{"compound": "PdPtS2", "space_group": "I4122", "method": "HSE06", "remark": "doubtful: it includes the strain energy of another functional's geometry", "enthalpy of mixing ΔH_mix from the P42/mmc end members PtS and PdS [meV/atom]": -0.165}
{"compound": "BaLaZn2Si2", "space_group": "P-3m1", "system": "+2% biaxial strain in the (0001) plane", "method": "sX-LDA", "density of states within about 0.2 eV of the Fermi energy [states/eV per atom]": 0.568}
{"compound": "SrLaNaSSe2", "space_group": "Cmcm", "system": "at the lattice parameters of SrLaAgSSe2", "method": "HSE06", "lowest q = 0 optical phonon frequency ν_opt (minus sign if imaginary) [cm-1]": 36.41}
{"compound": "Ti10CdIn", "space_group": "C2/m", "system": "uniaxial strain ∥ [100]: -3%", "method": "PBEsol", "remark": "without LO-TO splitting", "maximum zone-center phonon frequency (no LO-TO splitting) [cm-1]": 263}
{"compound": "Ge3Si2C", "space_group": "I-4m2", "system": "(001) plane strained biaxially by -0.5%", "method": "MVS", "density of states within about 0.2 eV of the Fermi energy [states/eV per atom]": 0.015}
{"compound": "TaNb2Au6Pb3", "space_group": "Cmmm", "system": "at the lattice parameters of TaNb2Au6Ga3", "method": "PBEsol", "remark": "without LO-TO splitting", "maximum zone-center phonon frequency (no LO-TO splitting) [cm-1]": 239}
{"compound": "orthorhombic CuGeO3", "space_group": "Pmma", "system": "-1.5% uniaxial strain along [010]", "method": "r²SCAN+D3(BJ)", "remark": "not the ground state", "largest single-site spin moment (m_max) [Bohr magnetons]": 0.712, "E(ε) − E(0) [meV/atom]": 2.691, "applied uniaxial stress (σ > 0 for tension) [GPa]": -4.892}
{"compound": "TaNbNi", "space_group": "Fmmm", "method": "TM", "computed band gap [eV]": 0.0}